Calculated properties

compound & space group & case & functional & remark & result \\
\hline
reaction Si2H6* + F* → SiH3SiH2* + HF* on Si-terminated IrSi(011) (axes b < a < c) precovered with 5.1 F per nm² & - & 1.57 nm² cell & r2SCAN+rVV10//rev-vdW-DF2 & the same calculation in rev-vdW-DF2 missed its lab check on clean surfaces' barriers; the barrier may be too high, as the path starts above the reactants' lowest state; the saddle has no imaginary mode on a rigid slab; the clean surface's value is doubtful; DFT didn't follow the whole path & coverage-induced shift of the transition-state energy from its clean-surface value, both relative to the gas phase 1.71 eV \\
Si-N bond breaking in silicon nitride (modeled by the cluster Si(OH)3-NHSi(OH)3) by an aqueous F⁻/NH4⁺ etchant & - & 3 further explicit waters, etchant at 1 mol/L, its parts already together, associative path & ωB97M-V/SMD//B3LYP-D4 & this method missed its lab check; the change with temperature is unreliable; ωB97M-V's Si-N barriers are far below those from measured etch rates & Δ‡G at 80 °C (greatest increase from the reactants or any preceding local minimum) 47.8 kJ mol⁻¹; lg(k/s⁻¹) per bond from Eyring theory at 80 °C and c(preassociated etchant) = 1 mol/L 5.8 \\
regular Si-Si bond near the interface of SiO$_{2}$ on relaxed Si$_{0.25}$Ge$_{0.75}$(001) & - & 0.7 Å into the Si0.25Ge0.75 from interface 2, total charge 0, reaction: Si-Si + NH3 → Si-NH2 + H-Si & HSE06 & one path at one site in one model; an end point may not be fully relaxed; more than one step, with one saddle converged; the path dips below its start; not checked against measurements & forward reaction barrier 1.93 eV \\
GaAs (gallium arsenide) & #216 & N_As substitutional defect at a 90° Shockley partial with Ga core, Burgers vector 1/6⟨112⟩, line along ⟨110⟩, glide plane (111), core structure: glide set, with the double-period reconstruction, one defect per 16.0 Å of line & r2SCAN & - & shortest bond length of N at the dislocation core in the 0 charge state 2.02 Å; q_Löwdin(N) at the dislocation core, defect charge q = 0 -0.73 e; distance r from the core center, most stable site, charge state 0 4.6 Å; excess Voronoi volume of its most stable site in the clean dislocation core, for charge state 0 -2.4 % \\
solid Ga2(C4H11OSi)2(CH2SiMe3)4 (C4H11OSi has SMILES C[Si](C)(C)C[O-], CH2SiMe3 has SMILES C[Si](C)(C)[CH2-]) & - & molecular crystal, space group P-1, 2 formula units per primitive cell & rev-vdW-DF2 & - & crystal density 1.172 g/cm3; wavenumber of the lowest-lying optical phonon at the Brillouin zone center 21 cm⁻¹ \\
amorphous Si$_{40}$O$_{70}$ (SiOₓ, x = 1.75) & - & one NH3 molecule, at one cell's bottleneck, in a ring of 7 Si and 7 O atoms, centred 1.78 Å from the nearest atom of the undisturbed glass, closest contact N to Si 1.93 Å & r2SCAN+rVV10 & the glass is a bond-switching model & jump length across the barrier 3.0 Å; largest net host-atom displacement for the hop across the barrier 0.5 Å; E$_{m}$ of that single hop from its higher-energy site (coarser settings) 0.47 eV; E$_{TS}$ − E(deeper site) for that single hop at coarser settings 0.76 eV \\
the aqueous cleavage of the Si-Si bond of SiF3-Si(OH)3 (a cluster model of silicon) by HF & - & 3 further explicit waters, etchant at 1 mol/L, associative path & LC-ωPBE-D3(BJ)/SMD//B3LYP-D4 & this method missed its lab check; the change with temperature is unreliable & log₁₀(k$_{TST}$/s⁻¹) per bond (80 °C, [etchant] = 1 M) -4.9 \\
fluorinated α-Al$_{2}$O$_{3}$(0001) with 15.3×10¹⁴ F/cm² & - & ligand transfer F* + TiCl4 → Cl* + TiFCl3, which hands Cl to a top Al atom (originally bonded to 3 O and 3 F; already with 2 Cl in place of as many F), 1.37 nm² cell & HSE06-D3(BJ)//r2SCAN+rVV10 & not checked against measurements & adsorption energy of the unreacted molecule (negative = exothermic) -0.53 eV \\
near-interface O vacancy in HfSiO$_{4}$/Si(001) & - & 7.1 Å into the amorphous HfSiO4 from interface 1, the upper (001) face of Si against HfSiO4, at a site bonded to 2 Hf + 1 Si & r2SCAN & one site in one model; one charge is only metastable; the same calculation in HSE06 missed its lab check & (+1/0) charge transition level above the Si VBM -0.08 eV \\
2H-MoS$_{2}$ (P63/mmc) with a substitutional Sb_S density of 3.7×10²⁰ cm⁻³ (1% of the S sublattice) & - & bulk layered crystal, periodic array of neutral dopants, at the undoped r2SCAN+rVV10 lattice, no spin-orbit coupling & LAK on r2SCAN+rVV10 geometries & not checked against measurements & E$_{c}$(K) − E$_{CBM}$ in the undoped host 0.038 eV; doping-induced change in the K conduction-valley energy relative to the CBM 0.019 eV \\
a-InGaZnO$_{4}$ cooled at a rate of 3 × 10¹² K/s & - & Zn atom (bonded to 4 O; 3.27 Å from the defect) at an O vacancy holding one H (charge -1; as H on metal; the missing O was bonded to 2 In and 1 Zn; nearest metals In at 1.8 Å, In at 1.9 Å, Zn at 2.2 Å, Ga at 3.3 Å and Zn at 3.5 Å) & r2SCAN & not checked against measurements; a learned potential made the glass; it may ionize in a larger cell; metals trap two of the electrons, and in HSE06 such forms are almost never as stable as charge +1; without the cell's charged background, about 0.2 eV higher per unit of positive charge; with the core hole its sign may differ & initial-state Zn 1s binding energy relative to the average for zinc in the defect-free film 0.10 eV; initial-state Zn 1s core-level binding energy shift relative to the same atom in the defect-free structure -0.01 eV \\
GaN (gallium nitride) & - & pair made of B on the Ga site and As on the N site, charge 0, Cs symmetry, local vibrational mode: the 3rd highest of 5, in a phonon gap & PBEsol at r2SCAN's lattice & its lab check passed, but had no case like this & harmonic vibrational frequency 433 cm⁻¹ \\
Ag impurity at the hcp Ru (11$\bar{2}$1)[1$\bar{1}$00] symmetric tilt GB & - & substituting for Ru, 2.39 solute atoms per nm² & PBEsol + Landauer transport & the same calculation in r2SCAN missed its lab check on pure metals' clean boundaries; may not be converged & excess specific resistance relative to the clean boundary 0.112 fΩ m²; areal resistance 0.510 fΩ m²; mean probability of electron backscattering at the interface 44.3 %; Landauer G/A 0.8691 ×10¹⁵ S/m² \\
the reaction HCOOH* → HCOO* + H* on Ir(111) precovered with 1.9 (MeCp) per nm² & - & 1.61 nm² cell & rev-vdW-DF2 & - & transition-state O–H bond length for the bond being broken 1.33 Å; abs(ν$_{imag}$) at the TS, rigid slab 688 cm⁻¹; net Bader charge on the adsorbate in the activated complex -0.27 e; ZPE correction to the forward barrier -0.15 eV \\
Al-doped CdTe (F-43m, 4.5×10²⁰ cm⁻³, 3.12% of Cd sites substituted) & - & periodic array of neutral dopants, at the undoped r2SCAN+rVV10 lattice, no spin-orbit coupling & LAK on r2SCAN geometries & the same calculation in HSE06 missed its lab check & calculated bandgap shift of the undoped host with the same number of added electrons and a uniform compensating background -0.004 eV \\
rutile GeO$_{2}$ & - & oxygen divacancy, charge +1, spin 1/2, about C2h symmetry, nucleus: O with 3 Ge at 1.86 to 1.87 Å, 1.86 Å from the atom with the most spin, mean of 2 alike & r2SCAN on HSE06 geometries & - & e²qQ/h for ¹⁷O 7.62 MHz; net spin within the atom's Voronoi cell 0.044 electrons \\